DFT results

[r2SCAN+rVV10] P21/c monoclinic HfO2 with 12.5% Y and 6.25% Ge cation-site substitution and 3.12% compensating O-site vacancies, stress-free, one quasi-random Hf26Y4Ge2O62 cell (remark: not checked against measurements): K_VRH = 162 GPa, G_VRH = 87 GPa
[HSE06] BN (space group F-43m, No. 216), B-site Cr, net spin 4 μB at charge -1 and 5 μB at charge -2 (remark: such values missed their lab check): energy released on relaxing charge state -1 from the equilibrium geometry of charge state -2 to its own = 0.43 eV, dimensionless Huang–Rhys coupling constant S for the defect relaxing in charge state -1 from its charge -2 geometry = 3.6, energy of the effective phonon mode at charge -1, 1D configuration coordinate for the -1/-2 transition = 104 meV, energy released on relaxing charge state -2 from the equilibrium geometry of charge state -1 to its own = 0.42 eV, dimensionless Huang–Rhys coupling constant S for the defect relaxing in charge state -2 from its charge -1 geometry = 3.6, energy of the effective phonon mode at charge -2, 1D configuration coordinate for the -1/-2 transition = 103 meV
[RPBE//r2SCAN+rVV10] NH2/H-terminated GaN(10-10) (one NH2 per surface Ga, one H per surface N), etch step *Ga + *NH2 + HCl(g) → *Ga-Cl + NH3(g) (HCl turning NH2 into NH3), 0.99 nm² cell (remark: not checked against measurements): ΔE (separated reactants → separated products) = -0.91 eV, ΔE_rxn (separated reactants → separated products, best site found) = -1.06 eV
[rev-vdW-DF2] atomic I adsorbed on Si-terminated C54-TiSi2(111) precovered with 3.7 N(CH3)2 per nm², 1.36 nm² cell: minimum adsorbate–surface I–Si distance = 2.91 Å, minimum adsorbate–surface I–Ti distance = 3.01 Å
[r2SCAN+rVV10] α-cristobalite SiO2(101) with 4.9 single silanols per nm², reaction Mg-O-H* + LaCp3 → Mg-O-La(C5H5)2* + CpH (next cycle's ligand exchange; following O-H* + MgCp2 → O-Mg(C5H5)* + CpH and then O-Mg(C5H5)* + H2O → O-Mg(OH)* + CpH; the grafted Mg is bonded to two O and one OH of the surface), 1.63 nm² cell (remark: the reference surface relaxed to a lower form; the starting fragment isn't quite the equation's): E_HOMO (slab, vs. vacuum, before reaction) = -7.01 eV, slab LUMO energy relative to vacuum before the reaction step = -1.28 eV, outward dipole change Δμ per cell (TS − initial surface) = -0.06 e Å
[DD-r2SCAN] cubic Y2O3 (space group Ia-3, No. 206), O-site N, net spin 1 μB at charge +4 and 2 μB at charge +3, in a metastable form at charge +3 (remark: it has rearranged away from the named sites; one charge is never the lowest (negative U); such values missed their lab check): vertical luminescence energy for conduction-band electron capture, initial defect charge +4 = 2.20 eV, vertical absorption energy for exciting an electron from the defect at charge +3 to the conduction band = 4.42 eV
[r2SCAN] a-InGaZnO (In:Ga:Zn = 1:3:6), O atom (bonded to 1 Ga and 3 Zn at 1.84 to 2.12 Å), defect-free, quenched sample 7 (remark: such values missed their lab check; a learned potential made the glass): ¹⁷O quadrupolar coupling constant C_Q = -2.22 MHz, η (EFG) = 0.78
[ωB97M-V/SMD//B3LYP-D4] Si–N scission of a water-solvated silicon nitride cluster (SiF3-NHSiH3) by H3PO4 in combination with the H3O⁺ cation, 3 further explicit waters, etchant at 1 mol/L, its parts already together, associative path (remark: this method missed its lab check): Gibbs free energy of TS4 (Si–N cleavage and H transfer) relative to the separated reactants at 25 °C = 21.7 kJ/mol, ΔG of the product complex vs. separated reactants (25 °C) = -33.9 kJ/mol
[rev-vdW-DF2] bare WC(0001), ending in W, ordered monolayer of the phosphonic acid C10H6F17O3P (R-PO(OH)2 → RPO3H* + ½ H2, R = 1H,1H,2H,2H-perfluorodecyl), 3.42 molecules per nm², 1 per cell (remark: not checked against measurements): ΔE_rxn per molecule (vs uncoated surface + gas, negative if favourable) = -3.34 eV, reaction energy per unit area relative to the uncoated surface and gas-phase molecules (negative = favorable) = -11.4 eV/nm², work function of the unfunctionalized surface = 5.12 eV
[r2SCAN] MoP (space group P-6m2, No. 187), vacancy-assisted Sn migration, on P's site, paired with a vacancy of P: q_Bader(Sn) at the transition state = -0.02 e, magnetic moment of Sn at the transition state = 0 μ_B, V_rel (saddle point) = 7.6 Å^3, shortest Sn-Mo interatomic distance at the saddle point = 2.47 Å, shortest Sn-P interatomic distance at the saddle point = 2.48 Å
[HSE06 on r2SCAN+rVV10 geometries] noncentrosymmetric orthorhombic Pca2₁ polymorph of ZrO2, (101) film at -2% biaxial strain (remark: not checked against measurements): computed band gap E_g = 5.52 eV
[RPBE//r2SCAN+rVV10] (110)-oriented GaP with a clean surface, etch step (*P)2(*PBr)GaBr → the surface without it + GaBr(g) (GaBr leaving; once the site has reacted with 1 Br2), 1.25 nm² cell (remark: not checked against measurements): ΔE to the separated products = 1.74 eV, E_des of the gaseous product = 0.58 eV
[optB88-vdW//rev-vdW-DF2] reaction Ni(CH2CHCH2)(Cp)* → Ni(CH2CHCH2)* + (Cp)* on Ni-terminated δ-Ni2Si(100) (axes b < a < c) precovered with 22.9 Ni per nm², 1.05 nm² cell (remark: the same calculation in rev-vdW-DF2 missed its lab check on clean surfaces' barriers; the program warned about an electronic state): transition-state energy relative to the gas-phase reactant = -3.58 eV
[HSE06 ΔSCF on r2SCAN geometries] a-InGaZnO (In:Ga:Zn = 2:1:2), In atom (neighbours O at 2.15, 2.18, 2.19, 2.20, 2.22 and 2.41 Å; nearest metal In at 3.09 Å), defect-free, quenched sample 7 (remark: not checked against measurements; a learned potential made the glass): ΔE_B(In 3d) with respect to the pristine-film In average = 0.32 eV
[r2SCAN+rVV10] β-Si3N4(0001) with 6.0 NH2/nm² and 6.0 NH/nm², band of the antisymmetric N-C stretch of CH3 bonded to N (2 modes per cell) at the reacting site after the step N-H* + Hf(NMe2)4 → N-Hf(NMe2)3* + HNMe2, 1.5 nm² cell (remark: such values missed their lab check in r2SCAN+rVV10; the product may have lower forms): harmonic wavenumber of the lowest mode in the band = 1166 cm-1, highest harmonic normal-mode frequency within the band = 1173 cm-1
[r2SCAN] NbAl3 (space group I4/mmm, No. 139), vacancy-assisted Bi migration, on Al's site, paired with a vacancy of Al: magnetic moment of Bi at the transition state = 0 μ_B, V_rel (saddle point) = 8.6 Å^3, shortest Bi-Al interatomic distance at the saddle point = 2.82 Å, shortest Bi-Nb interatomic distance at the saddle point = 2.86 Å
[r2SCAN] Cu6Sn5 (space group C2/c, No. 15), η′-phase structure, axes b < c < a, β = 98°, in shear on (100) along [010], other stresses relaxed: ε_⊥ (normal to the slip plane) at shear strain γ = 1.4% = 0.0 %, ε_⊥ (normal to the slip plane) at shear strain γ = 3.5% = 0.0 %, ε_⊥ (normal to the slip plane) at shear strain γ = 7% = 0.1 %, ε_⊥ (normal to the slip plane) at shear strain γ = 10.5% = 0.5 %, ε_⊥ (normal to the slip plane) at shear strain γ = 14% = 0.9 %, ε_⊥ (normal to the slip plane) at shear strain γ = 17.5% = 1.6 %
[HSE06] ZrSiO4 (space group I41/amd), vacancy of O next to a vacancy of O, charge -3, spin 1/2, about C1 symmetry, nucleus: O with 1 Si at 1.61 Å and 2 Zr at 2.18 to 2.42 Å, 3.73 Å from the atom with the most spin: isotropic part of the ¹⁷O hyperfine tensor = -6.32 MHz, electron–nuclear dipolar coupling constant T for ¹⁷O (A∥ = A_iso + 2T) = -1.09 MHz, spin density integrated over the atom's Voronoi cell = 0.020 electrons, s-projected spin magnetization within the atom's PAW sphere = 0.001 electrons, site-projected net spin of p character (PAW sphere) = 0.003 electrons
[r2SCAN] a-InGaZnO (In:Ga:Zn = 5:1:6), O atom (bonded to 1 In, 1 Ga and 1 Zn; to 2 In, 1 Ga and 1 Zn without the defect; 3.22 Å from the defect) at an O vacancy (charge +2; the missing O was bonded to 2 In and 2 Zn; nearest metals In at 2.2 Å, Zn at 2.5 Å, Zn at 2.5 Å, Zn at 2.9 Å and Zn at 3.2 Å) (remark: such values missed their lab check; a learned potential made the glass; includes a lasting rearrangement of the glass): ¹⁷O quadrupolar coupling constant C_Q = 5.48 MHz, η (EFG) = 0.55
[rev-vdW-DF2] Rh(100) with adsorbed cyclo-C(CHCH3)CHCHCHCH: ΔZPVE on adsorption = -0.01 eV, q_Bader(ads) = -0.17 e, work function change upon adsorption at one adsorbate per 1.16 nm² = -0.93 eV, largest harmonic frequency of the adsorbed species = 3101 cm-1
[LAK on r2SCAN geometries] a-In-Zn-O (cation ratio In:Zn = 1:3), In atom (with a share of the trapped electrons; neighbours O at 2.20, 2.28, 2.29, 2.30 and 2.47 Å; nearest metal Zn at 2.68 Å; 2.16 Å from the defect) at an O vacancy holding one H (charge -1; as H on metal; the missing O was bonded to 1 In and 3 Zn; nearest metals Zn at 1.9 Å, Zn at 2.0 Å, Zn at 2.1 Å, In at 2.2 Å and Zn at 3.1 Å) (remark: such values missed their lab check, which had only other elements; a learned potential made the glass; it may ionize in a larger cell; metals trap two of the electrons, and in HSE06 such forms are almost never as stable as charge +1): ¹¹⁵In NQCC (C_Q) = -259 MHz, η (EFG) = 0.51
[PBEsol] polar orthorhombic ZrO2 (space group Pca2_1) with 9.38% of the cations replaced by Ga and 9.38% by V, stress-free, one quasi-random Zr26Ga3V3O64 cell, single domain, axis 1 the long one and 3 along the polarization as counted from fluorite (remark: not checked against measurements): stress-form piezoelectric constant (e33) = -0.97 C/m2, stress-form piezoelectric constant (e31) = -2.10 C/m2, stress-form piezoelectric constant (e32) = -1.80 C/m2, stress-form piezoelectric constant (e15) = -0.39 C/m2, stress-form piezoelectric constant (e24) = 0.89 C/m2
[r2SCAN on r2SCAN+rVV10 geometries] amorphous LaAlO3, reaction Al-O + H2O → Al-OH + H-O of one molecule with one Al-O bond, at one 1.76 Å bond picked for a low transition state and for a low product, with the attacked Al bonded to 4 O, and the leaving O to 2 Al and 1 La at angles of 95° and 121° to the bond (remark: the same calculation in r2SCAN+rVV10 missed its lab check on reaction energies; a learned potential made the glass; other bonds change too; the search is unsure in glasses with a metal; the attacked bond doesn't fully break; the energy may include a settling of the glass): energy change on reaction, starting from the free gas and the gas-free glass (negative when favoured) = -1.41 eV
[harmonic transition-state theory on optB88-vdW//rev-vdW-DF2] reaction Al(CH3)(Cp)* → Al(CH3)* + (Cp)* on Al/Co-terminated CoAl(110) (remark: the same calculation in rev-vdW-DF2 missed its lab check on barriers; an adsorbate's ring lies on the surface, and has nearly left its metal): log10 of the rate constant of the forward reaction in s⁻¹ at 200 °C = 7.9, log10 of the rate constant of the forward reaction in s⁻¹ at 300 °C = 8.9, log10 of the rate constant of the forward reaction in s⁻¹ at 400 °C = 9.6